Calculated properties

[SevenNet-l3i5 (machine-learned potential)] Ta5Sb in P-62m: lowest optical phonon at the zone centre (negative if imaginary) = 38.47 cm⁻¹
[PET-OMAD-S (machine-learned potential)] Al6RhIrTa4 in P-3m1, trigonal: lowest optical phonon at the zone centre (negative if imaginary) = 78.77 cm⁻¹
[PET-OMat-S (machine-learned potential)] YZn3Al2 in Cmmm: lowest optical phonon at the zone centre (negative if imaginary) = 65.34 cm⁻¹
[PET-OMat-S (machine-learned potential)] Ni2CoSn in F-43m: lowest optical phonon at the zone centre (negative if imaginary) = 157.1 cm⁻¹